DFT results

When IrCoPb2 (space group P4/mmm, No. 123) is calculated with DFT-PBEsol, the formation energy is 0.57 eV/atom. We ran DFT-HSE06 on Ti5Mo3 (space group P4/mmm, No. 123) and found that its density of states within about 0.4 eV of the Fermi level is 0.969 states/eV per atom. We ran PET-OMat-S (machine-learned potential) on Zr2Co2Cu (space group Immm) and found that its shear modulus (Hill average) is 36.70 GPa, its Young's modulus (Hill average) is 101.5 GPa, its Poisson's ratio (Hill average) is 0.383, its longitudinal speed of sound in a polycrystal is 4.966 km/s, its transverse speed of sound in a polycrystal is 2.165 km/s and its elastic Debye temperature is 292.4 K. We ran DFT-r2SCAN on NiRuF6 (space group P312, No. 149) and found that its formation energy is -2.06 eV/atom.